First-principles data

interstitial H2O (molecular or as 2 OH) in a-In-Ga-Zn-O with In:Ga:Zn = 2:1:2, Fermi level at the conduction band minimum, against water vapour by HSE06 (relaxed in HSE06) (remark: a learned potential made the glass; not checked against measurements, and a related check on crystals missed; without dispersion) -> standard deviation of the formation energy over sites neighboring voids, charge state 0, as two OH groups 0.33 eV
one H₂O impurity, intact or dissociated to a hydroxyl pair, in a-Ga-Zn-O (Ga:Zn = 5:1), Fermi level at the conduction band minimum, against water vapour by DFT-r2SCAN (remark: a learned potential made the glass; not checked against measurements, and a related check on crystals missed; without dispersion) -> standard deviation of the formation energy over sites neighboring voids, charge state 0, as two OH groups 0.38 eV, standard deviation over sites beside voids of the formation energy, charge 0, intact molecule 0.37 eV